Simulation summary

formula	space group	case	theory	remark	result
cubic C	#227	carbon vacancy at the Frank partial dislocation bounding an extrinsic stacking fault, Burgers vector 1/3⟨111⟩, line along ⟨110⟩, fault plane (111), core structure: 5/7 ring, with every atom fourfold, one defect per 10.1 Å of line	HSE06 on r2SCAN geometries	not checked against measurements	ε(-1/-2) − E_VBM in the bulk 4.81 eV
hexagonal GaN	#186	H interstitial at a perfect basal screw dislocation, Burgers vector 1/3⟨11-20⟩, line along ⟨11-20⟩, core structure: shuffle set, in the middle of a six-membered ring, one defect per 12.7 Å of line	DFT (r2SCAN)	not checked against measurements	core-site defect level (+1/0) above bulk E_v 1.87 eV; core-site defect level (0/-1) above bulk E_v 1.98 eV; ε(+1/-1) − E_VBM in the bulk 2.23 eV
hexagonal SiC	#186	S_C at the C core of the Frank partial bounding an intrinsic stacking fault, 4H polytype, b = 1/4[0001], ξ along ⟨11-20⟩, faulted (0001) plane, lowest-energy core among those searched, 12.3 Å line length per defect	DFT (r2SCAN)	not checked against measurements	core-site defect level (+2/+1) above bulk E_v 0.84 eV; core-site defect level (+1/0) above bulk E_v 1.66 eV; ε(+2/+1) − E_VBM in the bulk 2.11 eV; ε(+1/0) − E_VBM in the bulk 2.38 eV
cubic GaAs	#216	Si_Ga at the perfect screw dislocation, Burgers vector 1/2⟨110⟩, line along ⟨110⟩, core structure: glide set, reconstructed with a double period, one defect per 16.0 Å of line	DFT (r2SCAN)	not checked against measurements	core-site defect level (+1/0) above bulk E_v 0.37 eV; core-site defect level (0/-1) above bulk E_v 0.67 eV